## the reaction Rh(Me-amd)(CO)2(g) → Rh(s) + 11/4 C(s) + CO2(g) + N2(g) + 9/4 CH4(g), Me-amd: N,N'-dimethylacetamidinate
RPBE//rev-vdW-DF2 results
remark: this method missed its lab check, putting depositions too far uphill
ZPE-uncorrected reaction energy (electronic energies only): -2.67 eV
thermodynamic driving force as ΔG of reaction at 200 °C, each gas at 1 bar: -4.62 eV
thermodynamic driving force as ΔG of reaction at 300 °C, each gas at 1 bar: -4.98 eV
thermodynamic driving force as ΔG of reaction at 400 °C, each gas at 1 bar: -5.33 eV

## reaction IrCl(CO)3(g) + HCOOH(g) → Ir(s) + CO2(g) + 3 CO(g) + 1/2 H2(g) + HCl(g)
RPBE//rev-vdW-DF2 results
remark: this method missed its lab check, putting depositions too far uphill
ZPE-uncorrected reaction energy (electronic energies only): 1.92 eV
thermodynamic driving force as ΔG of reaction at 200 °C, each gas at 1 bar: -0.57 eV
thermodynamic driving force as ΔG of reaction at 300 °C, each gas at 1 bar: -1.02 eV
thermodynamic driving force as ΔG of reaction at 400 °C, each gas at 1 bar: -1.47 eV

## the reaction Sc(MeCp)3(g) + 3 Al(C2H5)3(g) → Al3Sc(s) + 3 cyclo[C(CH2)CHCHCHCH](g) + 9 C2H4(g) + 6 H2(g)
rev-vdW-DF2 results
remark: this method missed its lab check, putting depositions too far uphill
ZPE-uncorrected reaction energy (electronic energies only): 13.38 eV
thermodynamic driving force as ΔG of reaction at 200 °C, each gas at 1 bar: 2.86 eV
thermodynamic driving force as ΔG of reaction at 300 °C, each gas at 1 bar: 1.04 eV
thermodynamic driving force as ΔG of reaction at 400 °C, each gas at 1 bar: -0.78 eV

## reaction CO(g) → 1/2 C(s) + 1/2 CO2(g)
rev-vdW-DF2 results
remark: not checked against measurements
ZPE-uncorrected reaction energy (electronic energies only): -1.27 eV
thermodynamic driving force as ΔG of reaction at 200 °C, each gas at 1 bar: -0.76 eV
thermodynamic driving force as ΔG of reaction at 300 °C, each gas at 1 bar: -0.67 eV
thermodynamic driving force as ΔG of reaction at 400 °C, each gas at 1 bar: -0.58 eV

## the reaction Mo((CH3)3CN)2(N(CH3)2)2(g) + 3/2 CH3OH(g) → Mo(s) + 4 HCN(g) + 3/2 CO(g) + 8 CH4(g)
r²SCAN+rVV10//rev-vdW-DF2 results
remark: this method missed its lab check, putting depositions too far uphill
ZPE-uncorrected reaction energy (electronic energies only): 5.03 eV
thermodynamic driving force as ΔG of reaction at 200 °C, each gas at 1 bar: -3.60 eV
thermodynamic driving force as ΔG of reaction at 300 °C, each gas at 1 bar: -5.19 eV
thermodynamic driving force as ΔG of reaction at 400 °C, each gas at 1 bar: -6.76 eV

## reaction Co(CH2CHCH2)(CO)3(g) + 2 SiH3CH3(g) → CoSi2(s) + 3/2 C2H4(g) + C2H2(g) + 3 CO(g) + 9/2 H2(g)
rev-vdW-DF2 results
remark: this method missed its lab check, putting depositions too far uphill
ZPE-uncorrected reaction energy (electronic energies only): 4.96 eV
thermodynamic driving force as ΔG of reaction at 200 °C, each gas at 1 bar: 0.07 eV
thermodynamic driving force as ΔG of reaction at 300 °C, each gas at 1 bar: -0.80 eV
thermodynamic driving force as ΔG of reaction at 400 °C, each gas at 1 bar: -1.68 eV

## reaction NiCp2(g) + 2 SiH4(g) → NiSi2(s) + 1/2 CpH(g) + 15/4 C2H4(g)
RPBE//rev-vdW-DF2 results
remark: this method missed its lab check, putting depositions too far uphill
ZPE-uncorrected reaction energy (electronic energies only): -2.56 eV
thermodynamic driving force as ΔG of reaction at 200 °C, each gas at 1 bar: -3.14 eV
thermodynamic driving force as ΔG of reaction at 300 °C, each gas at 1 bar: -3.35 eV
thermodynamic driving force as ΔG of reaction at 400 °C, each gas at 1 bar: -3.56 eV

## overall reaction RuCl4(g) + (2/3) Al(CH3)3(g) = Ru(s) + (2/3) AlCl3(g) + 2 CH3Cl(g)
RPBE//rev-vdW-DF2 results
remark: this method missed its lab check, putting depositions too far uphill
ZPE-uncorrected reaction energy (electronic energies only): -3.18 eV
thermodynamic driving force as ΔG of reaction at 200 °C, each gas at 1 bar: -3.52 eV
thermodynamic driving force as ΔG of reaction at 300 °C, each gas at 1 bar: -3.60 eV
thermodynamic driving force as ΔG of reaction at 400 °C, each gas at 1 bar: -3.67 eV

## reaction 3 NiCp(NO)(g) + AlCl3(g) + 21/2 H2(g) → Ni3Al(s) + 3 CpH(g) + 3 HCl(g) + 3 NH3(g) + 3 H2O(g)
r²SCAN+rVV10//rev-vdW-DF2 results
remark: this method missed its lab check, putting depositions too far uphill
ZPE-uncorrected reaction energy (electronic energies only): -9.44 eV
thermodynamic driving force as ΔG of reaction at 200 °C, each gas at 1 bar: -7.10 eV
thermodynamic driving force as ΔG of reaction at 300 °C, each gas at 1 bar: -6.94 eV
thermodynamic driving force as ΔG of reaction at 400 °C, each gas at 1 bar: -6.75 eV

## reaction 3 Ir(acac)(CO)2(g) + 5 SiH4(g) → Ir3Si5(s) + 3 CH3C(O)CHCCH2(g) + 3/2 CO2(g) + 9/2 CO(g) + 10 H2(g) + 3/2 H2O(g), acac: acetylacetonate
optB88-vdW//rev-vdW-DF2 results
remark: this method missed its lab check, putting depositions too far uphill
ZPE-uncorrected reaction energy (electronic energies only): 2.99 eV
thermodynamic driving force as ΔG of reaction at 200 °C, each gas at 1 bar: -5.83 eV
thermodynamic driving force as ΔG of reaction at 300 °C, each gas at 1 bar: -7.47 eV
thermodynamic driving force as ΔG of reaction at 400 °C, each gas at 1 bar: -9.14 eV

## reaction 2 Ni(CH2CHCH2)Cp(g) + SiH2Cl2(g) → Ni2Si(s) + 2 CpH(g) + 2 CH2CCH2(g) + 2 HCl(g)
r²SCAN+rVV10//rev-vdW-DF2 results
remark: this method missed its lab check, putting depositions too far uphill
ZPE-uncorrected reaction energy (electronic energies only): 1.99 eV
thermodynamic driving force as ΔG of reaction at 200 °C, each gas at 1 bar: -0.37 eV
thermodynamic driving force as ΔG of reaction at 300 °C, each gas at 1 bar: -0.82 eV
thermodynamic driving force as ΔG of reaction at 400 °C, each gas at 1 bar: -1.26 eV

## reaction Ti(N(CH3)2)2Cl2(g) + 3 SiH4(g) → TiSi2(s) + 2 CH3NCH2(g) + SiCl2(g) + 7 H2(g)
rev-vdW-DF2 results
remark: this method missed its lab check, putting depositions too far uphill
ZPE-uncorrected reaction energy (electronic energies only): 3.89 eV
thermodynamic driving force as ΔG of reaction at 200 °C, each gas at 1 bar: -0.14 eV
thermodynamic driving force as ΔG of reaction at 300 °C, each gas at 1 bar: -0.86 eV
thermodynamic driving force as ΔG of reaction at 400 °C, each gas at 1 bar: -1.60 eV

## the reaction Nb(CH3)3Cl2(g) + 3 SiH4(g) → NbSi2(s) + SiCl2(g) + 9/2 H2(g) + 3 CH4(g)
rev-vdW-DF2 results
remark: this method missed its lab check, putting depositions too far uphill
ZPE-uncorrected reaction energy (electronic energies only): -3.50 eV
thermodynamic driving force as ΔG of reaction at 200 °C, each gas at 1 bar: -5.69 eV
thermodynamic driving force as ΔG of reaction at 300 °C, each gas at 1 bar: -6.15 eV
thermodynamic driving force as ΔG of reaction at 400 °C, each gas at 1 bar: -6.61 eV

## reaction CoCp2(g) + AlI3(g) + 5 H2(g) → CoAl(s) + 2 CH3CHCH2(g) + 2 C2H4(g) + 3/2 I2(g)
RPBE//rev-vdW-DF2 results
remark: this method missed its lab check, putting depositions too far uphill
ZPE-uncorrected reaction energy (electronic energies only): -0.98 eV
thermodynamic driving force as ΔG of reaction at 200 °C, each gas at 1 bar: 0.21 eV
thermodynamic driving force as ΔG of reaction at 300 °C, each gas at 1 bar: 0.28 eV
thermodynamic driving force as ΔG of reaction at 400 °C, each gas at 1 bar: 0.38 eV

## net process consuming one Rh(CH2CHCH2)3(g) and 15/2 HCHO(g) and producing 9/2 C2H4(g), 15/2 CO(g) and 6 H2(g) per atom of solid Rh deposited
r²SCAN+rVV10//rev-vdW-DF2 results
remark: this method missed its lab check, putting depositions too far uphill
ZPE-uncorrected reaction energy (electronic energies only): 3.74 eV
thermodynamic driving force as ΔG of reaction at 200 °C, each gas at 1 bar: -3.75 eV
thermodynamic driving force as ΔG of reaction at 300 °C, each gas at 1 bar: -5.05 eV
thermodynamic driving force as ΔG of reaction at 400 °C, each gas at 1 bar: -6.36 eV

## reaction Ta(N(CH3)2)5(g) + 4 [Al(CH3)2Cl]2(g) + 2 H2(g) → Al3Ta(s) + Al(CH3)3(g) + 4 Al(CH3)Cl2(g) + 5 CH3NCH2(g) + 9 CH4(g)
rev-vdW-DF2 results
remark: this method missed its lab check, putting depositions too far uphill
ZPE-uncorrected reaction energy (electronic energies only): 5.61 eV
thermodynamic driving force as ΔG of reaction at 200 °C, each gas at 1 bar: -3.05 eV
thermodynamic driving force as ΔG of reaction at 300 °C, each gas at 1 bar: -4.76 eV
thermodynamic driving force as ΔG of reaction at 400 °C, each gas at 1 bar: -6.43 eV

## reaction Mo((CH3)3CN)2(N(CH3)2)2(g) + 8 SiHCl3(g) → MoSi2(s) + 6 SiCl4(g) + 2 CH3C(CH2)CH3(g) + 2 CH3NCH2(g) + 6 H2(g) + N2(g)
RPBE//rev-vdW-DF2 results
remark: this method missed its lab check, putting depositions too far uphill
ZPE-uncorrected reaction energy (electronic energies only): 1.84 eV
thermodynamic driving force as ΔG of reaction at 200 °C, each gas at 1 bar: -3.68 eV
thermodynamic driving force as ΔG of reaction at 300 °C, each gas at 1 bar: -4.64 eV
thermodynamic driving force as ΔG of reaction at 400 °C, each gas at 1 bar: -5.60 eV

## reaction Ru(EtCp)2(g) + Al(C2H5)3(g) → RuAl(s) + 2 cyclo[C(CHCH3)CHCHCHCH](g) + 3/2 C2H4(g) + 3/2 C2H6(g) + H2(g)
RPBE//rev-vdW-DF2 results
remark: this method missed its lab check, putting depositions too far uphill
ZPE-uncorrected reaction energy (electronic energies only): 0.72 eV
thermodynamic driving force as ΔG of reaction at 200 °C, each gas at 1 bar: -2.42 eV
thermodynamic driving force as ΔG of reaction at 300 °C, each gas at 1 bar: -2.99 eV
thermodynamic driving force as ΔG of reaction at 400 °C, each gas at 1 bar: -3.56 eV

## the reaction 2 Ni(acac)2(g) + 8 Al(CH3)2Cl(g) → Ni2Al3(s) + 4 Al(acac)Cl2(g) + Al(CH3)3(g) + 13 CH3(g), acac: acetylacetonate
optB88-vdW//rev-vdW-DF2 results
remark: this method missed its lab check, putting depositions too far uphill
ZPE-uncorrected reaction energy (electronic energies only): 11.64 eV
thermodynamic driving force as ΔG of reaction at 200 °C, each gas at 1 bar: 6.09 eV
thermodynamic driving force as ΔG of reaction at 300 °C, each gas at 1 bar: 5.16 eV
thermodynamic driving force as ΔG of reaction at 400 °C, each gas at 1 bar: 4.23 eV

## reaction 1/2 [RhCl3]2(g) + Si2H6(g) → RhSi(s) + SiHCl3(g) + 5/2 H2(g)
optB88-vdW//rev-vdW-DF2 results
remark: this method missed its lab check, putting depositions too far uphill
ZPE-uncorrected reaction energy (electronic energies only): -5.75 eV
thermodynamic driving force as ΔG of reaction at 200 °C, each gas at 1 bar: -6.68 eV
thermodynamic driving force as ΔG of reaction at 300 °C, each gas at 1 bar: -6.85 eV
thermodynamic driving force as ΔG of reaction at 400 °C, each gas at 1 bar: -7.03 eV

## the reaction Ru(acac)3(g) + SiCl4(g) + 25/2 H2(g) → RuSi(s) + 15/2 C2H4(g) + 4 HCl(g) + 6 H2O(g), acac: acetylacetonate
RPBE//rev-vdW-DF2 results
remark: this method missed its lab check, putting depositions too far uphill
ZPE-uncorrected reaction energy (electronic energies only): -0.24 eV
thermodynamic driving force as ΔG of reaction at 200 °C, each gas at 1 bar: -2.77 eV
thermodynamic driving force as ΔG of reaction at 300 °C, each gas at 1 bar: -3.56 eV
thermodynamic driving force as ΔG of reaction at 400 °C, each gas at 1 bar: -4.29 eV

## reaction 3/4 WSi2(s) + WOCl4(g) → 1/2 SiO2(s) + 7/4 W(s) + SiCl4(g)
r²SCAN+rVV10//rev-vdW-DF2 results
remark: this method missed its lab check, putting depositions too far uphill
ZPE-uncorrected reaction energy (electronic energies only): -3.29 eV
thermodynamic driving force as ΔG of reaction at 200 °C, each gas at 1 bar: -3.11 eV
thermodynamic driving force as ΔG of reaction at 300 °C, each gas at 1 bar: -3.08 eV
thermodynamic driving force as ΔG of reaction at 400 °C, each gas at 1 bar: -3.04 eV

## reaction TaCp(CO)4(g) + 2 SiH4(g) → TaSi2(s) + 5/2 C2H2(g) + 4 CO(g) + 4 H2(g)
RPBE//rev-vdW-DF2 results
remark: this method missed its lab check, putting depositions too far uphill
ZPE-uncorrected reaction energy (electronic energies only): 6.86 eV
thermodynamic driving force as ΔG of reaction at 200 °C, each gas at 1 bar: 1.34 eV
thermodynamic driving force as ΔG of reaction at 300 °C, each gas at 1 bar: 0.31 eV
thermodynamic driving force as ΔG of reaction at 400 °C, each gas at 1 bar: -0.73 eV

## reaction 5 Al(C2H5)3(g) + TaBr5(g) → Ta(s) + 5 Al(C2H5)2Br(g) + 5/2 C2H4(g) + 5/2 C2H6(g)
rev-vdW-DF2 results
remark: this method missed its lab check, putting depositions too far uphill
ZPE-uncorrected reaction energy (electronic energies only): -1.80 eV
thermodynamic driving force as ΔG of reaction at 200 °C, each gas at 1 bar: -4.43 eV
thermodynamic driving force as ΔG of reaction at 300 °C, each gas at 1 bar: -4.96 eV
thermodynamic driving force as ΔG of reaction at 400 °C, each gas at 1 bar: -5.47 eV

## reaction 3 Al(CH3CH(CH2)CH3)3(g) + Ir(CH2CHCH2)(CO)3(g) → IrAl3(s) + 9 CH3C(CH2)CH3(g) + 3/2 C2H2(g) + 3 CO(g) + 11/2 H2(g)
r²SCAN+rVV10//rev-vdW-DF2 results
remark: this method missed its lab check, putting depositions too far uphill
ZPE-uncorrected reaction energy (electronic energies only): 9.80 eV
thermodynamic driving force as ΔG of reaction at 200 °C, each gas at 1 bar: -2.29 eV
thermodynamic driving force as ΔG of reaction at 300 °C, each gas at 1 bar: -4.44 eV
thermodynamic driving force as ΔG of reaction at 400 °C, each gas at 1 bar: -6.59 eV

## reaction 2 RuAl(s) + Ru(chd)(CO)3(g) → Al2O3(s) + 3 Ru(s) + 7 C(s) + 2 CH4(g), chd: 1,3-cyclohexadiene
rev-vdW-DF2 results
remark: this method missed its lab check, putting depositions too far uphill
ZPE-uncorrected reaction energy (electronic energies only): -11.37 eV
thermodynamic driving force as ΔG of reaction at 200 °C, each gas at 1 bar: -11.20 eV
thermodynamic driving force as ΔG of reaction at 300 °C, each gas at 1 bar: -11.16 eV
thermodynamic driving force as ΔG of reaction at 400 °C, each gas at 1 bar: -11.09 eV

## reaction W(C6H6)2(g) + 2 SiH4(g) → WSi2(s) + 2 C6H6(g) + 4 H2(g)
optB88-vdW//rev-vdW-DF2 results
remark: this method missed its lab check, putting depositions too far uphill
ZPE-uncorrected reaction energy (electronic energies only): -3.56 eV
thermodynamic driving force as ΔG of reaction at 200 °C, each gas at 1 bar: -5.30 eV
thermodynamic driving force as ΔG of reaction at 300 °C, each gas at 1 bar: -5.64 eV
thermodynamic driving force as ΔG of reaction at 400 °C, each gas at 1 bar: -5.99 eV

## the reaction Ni(tmeda)Cl2(g) + 2/3 Si3H8(g) → NiSi(s) + tmeda(g) + SiCl2(g) + 8/3 H2(g), tmeda: tetramethylethylenediamine
optB88-vdW//rev-vdW-DF2 results
remark: this method missed its lab check, putting depositions too far uphill
ZPE-uncorrected reaction energy (electronic energies only): -0.58 eV
thermodynamic driving force as ΔG of reaction at 200 °C, each gas at 1 bar: -2.70 eV
thermodynamic driving force as ΔG of reaction at 300 °C, each gas at 1 bar: -3.08 eV
thermodynamic driving force as ΔG of reaction at 400 °C, each gas at 1 bar: -3.47 eV

## reaction Cu(P(CH3)3)(acac)(g) + 9/2 [AlH(CH3)2]2(g) → CuAl2(s) + AlH2(acac)(g) + 6 Al(CH3)3(g) + P(CH3)3(g) + 7/2 H2(g), acac: acetylacetonate
optB88-vdW//rev-vdW-DF2 results
remark: this method missed its lab check, putting depositions too far uphill
ZPE-uncorrected reaction energy (electronic energies only): 1.40 eV
thermodynamic driving force as ΔG of reaction at 200 °C, each gas at 1 bar: -3.08 eV
thermodynamic driving force as ΔG of reaction at 300 °C, each gas at 1 bar: -3.92 eV
thermodynamic driving force as ΔG of reaction at 400 °C, each gas at 1 bar: -4.76 eV

## reaction 9 RhSi(s) + Si3H8(g) → 3 Rh3Si4(s) + 4 H2(g)
r²SCAN+rVV10//rev-vdW-DF2 results
remark: not checked against measurements
ZPE-uncorrected reaction energy (electronic energies only): -0.96 eV
thermodynamic driving force as ΔG of reaction at 200 °C, each gas at 1 bar: -2.40 eV
thermodynamic driving force as ΔG of reaction at 300 °C, each gas at 1 bar: -2.66 eV
thermodynamic driving force as ΔG of reaction at 400 °C, each gas at 1 bar: -2.93 eV